DFT results

hydroxyl-covered m-HfO2(-111) with terminal OH at 2.3/nm², bridging OH at 2.3/nm² and H2O at 2.3/nm², C atom (in C5HF6O2; bonded to 3 F and C; one of 2 alike) of reacted hexafluoroacetylacetone (enol) (split into C5HF6O2 (on Hf) and H (on O)), θ = 0.76 nm⁻² / r2SCAN on r2SCAN+rVV10 geometries (remark: other products may be lower) / Q_Bader of C (ground state) 1.83 e / Bader charge of C with the core hole (hole charge included) 0.89 e / gain in QTAIM electron population of the adsorbate due to the core hole (exaggerates the charge transfer) 0.10 / range of initial-state C 1s core-level shifts among like atoms (max − min) 0.22 eV